Computed values

Q: What does DFT-LDA give for ordered Mg0.75Zn0.25S0.5Se0.5 in C2, #5?
A: The formation energy referenced to the I-42d phases of Mg2SSe and Zn2SSe is 15.97 meV/atom.

Q: What does GGA-PBEsol give for W2Mo2Ru3Pt in Cmm2, #35?
A: The ρ(300 K) is 33.9 μΩ cm.

Task: estimate the HSE result for LaTiSi in P4/nmm, #129 (remark: doubtful: it includes the strain energy of another functional's geometry).
Answer: formation energy from the elements -0.63 eV atom⁻¹

Task: estimate the r²SCAN result for AlZn2SbSO5 in P1, #1.
Answer: conduction-band effective mass 0.26 mₑ

Q: What does N12 give for InNbF6 in Fm-3m, #225?
A: The direction-averaged hole mass m_h (harmonic mean) is 1.256 mₑ.

Task: estimate the DFT-LDA result for LaAuSe2 in C2/m, #12.
Answer: V/N 27.6 Å³ per atom

Task: estimate the r²SCAN result for Y2Co2In in Immm, #71.
Answer: lowest q = 0 optical phonon frequency ν_opt (minus sign if imaginary) 114.0 1/cm

Task: estimate the GGA-PBEsol result for KNa2LaI6 in R3.
Answer: formation energy from the elements -1.57 eV atom⁻¹